Cl/Cu(100) at a coverage of 7.9 atoms/nm², recoil ejection of CuCl from the surface, kick along the outward normal to the group CuCl as a whole with ligands that it shared with its neighbours, which has 8 Cu-Cu, 1 Cu-Cl and 3 Cl-Cu bonds to the surface and whose Cu lies 1.66 Å below the highest atom, 1.01 nm² cell at 0 K, one trajectory after a recoil of 6.533 eV
functional: r²SCAN molecular dynamics
kinetic energy of CuCl along the surface normal at t = 129.41 fs: 2.34 eV
kinetic energy of CuCl along the surface normal at t = 154.88 fs: 1.86 eV
kinetic energy of CuCl along the surface normal at t = 179.69 fs: 1.44 eV
kinetic energy of CuCl along the surface normal at t = 212.71 fs: 0.92 eV
kinetic energy of CuCl along the surface normal at t = 257.17 fs: 0.66 eV